Computed values

| compound | symmetry | case | method | remark | result |
|---|---|---|---|---|---|
| C10H6Tl2F4N4 | C2/m | - | HSE06+D3(BJ) | - | theoretical minimum vertical band gap 2.975 eV |
| Sc2GaSb | Cmcm | - | DFT-PBEsol | without LO-TO splitting | highest Γ-point phonon frequency 249 cm⁻¹ |
| Cr5Ir | P4/mmm | under biaxial strain of -1% in the (100) plane | DFT-r2SCAN | doubtful | length of lattice vector c 8.963 Å; density ρ 9.601 g cm⁻³; average distance from each atom to its closest neighbor 2.543 Å; minimum first-shell coordination distance d_min of Ir 2.634 Å; longest Ir bond length in the first coordination shell 3.010 Å; strain perpendicular to the (100) plane 0.495 % |
| K2BaIrO5 | Immm | at p = 2 GPa | CHGNet 0.3.0 (machine-learned potential) | - | atomic volume 16 Å^3/atom |